Computed values

PBEsol gives As4 Ba3 Cd2 Cu2 [P-3m1, No. 164] a ΔH<sub>f</sub> of -0.7 eV per atom.